First-principles data

Pt2Cr [Immm] was studied in SG4 (remark: not the ground state; doubtful), where its lowest q = 0 optical phonon frequency ν_opt (minus sign if imaginary) equals 112.5 cm^-1.
Within HSE06, PtTl2Br5F [I4mm] is found to have a calculated minimum vertical band gap of 2.319 eV.
Within vdW-DF3-opt2, ZnHfS2O [Cc] (remark: doubtful) is found to have an electron effective mass of 0.69 m_e.
Within r2SCAN, IrN2 [P21/c] (remark: without LO-TO splitting) is found to have a highest phonon wavenumber at q = 0 (without LO–TO splitting) of 882 cm^-1.
NbNi2Si2 [I4/mmm] was studied in vdW-DF2, where its density of states N(E) averaged over approximately EF ± 0.2 eV equals 0.602 states/eV per atom.
Ti3Se5Te [P3m1] was studied in HSE06+D3(BJ) (remark: doubtful: it includes the strain energy of another functional's geometry), where its formation energy from the elements equals -1.19 eV/atom.
In5As4Sb [I-4m2] (ε_[001] = +1.6%, uniaxial) was studied in WC, where its energy relative to the unstrained structure equals 1.086 meV per atom and its uniaxial tensile stress (negative in compression) equals 0.740 GPa.
Within LDA, PtSSe [R-3m] (+5.4% shear strain between [1-100] and [0001]) is found to have a calculated energy gap of 0.00 eV.
La3Te2S [P-3m1] (under an applied pressure of 2 GPa) was studied in PBEsol, where its volume per atom equals 28.9 Å3/atom.
AlZnAu2La [I-4m2] was studied in PBEsol+D3, where its formation energy from the elements equals -0.65 eV/atom.
Cr4N [Cmmm] was studied in AM05, where its density of states N(E) averaged over approximately EF ± 0.2 eV equals 1.062 states/eV per atom.
Within r2SCAN, BeZnSe2 [R3m] (+1% uniaxial strain along [0001]) is found to have an a of 3.823 Å, a unit-cell parameter c of 19.03 Å, a mass per unit volume of 4.803 g/cm3, an average nearest-neighbor distance of 2.298 Å, a minimum first-shell distance around Zn of 2.406 Å and a d_max from Zn to its first coordination shell of 2.451 Å.